vdW-DF-cx predicts that ordered Hf0.6Zr0.4N (C2/m) has an electronic DOS in a window of about ±0.4 eV centered on the Fermi energy of 0.308 states/eV per atom.
optB88-vdW gives BaSrZn2Ge2 (P-6m2) an electronic DOS in a window of about ±0.4 eV centered on the Fermi energy of 0.401 states/eV per atom.
PBEsol gives a Bi_{Nb} center (next to 6 N) in Ta2Nb2CN3 (P3m1) (x_Bi = 25%) an electronic DOS in a window of about ±0.4 eV centered on the Fermi energy of 0.424 states/eV per atom.
revPBE predicts that a V_{Ti}[0] center in ZrTi2N3 (P-3m1) (24 atoms per supercell) has an electronic DOS in a window of about ±0.4 eV centered on the Fermi energy of 0.351 states/eV per atom.
PBEsol gives a Ga_{Si} center in GeSiC (C2/m) (x_Ga = 8.33%) an electronic DOS in a window of about ±0.4 eV centered on the Fermi energy of 0.100 states/eV per atom.
PBE gives Hf5Zr (P-6m2) an electronic DOS in a window of about ±0.4 eV centered on the Fermi energy of 0.877 states/eV per atom.
PBE gives Si9C (R3m) an electronic DOS in a window of about ±0.4 eV centered on the Fermi energy of 0.074 states/eV per atom.
PBE predicts that a Si_{Ni}[0] center in CoNi2Si6 (P-3m1) (36 atoms per supercell) has an electronic DOS in a window of about ±0.4 eV centered on the Fermi energy of 0.260 states/eV per atom.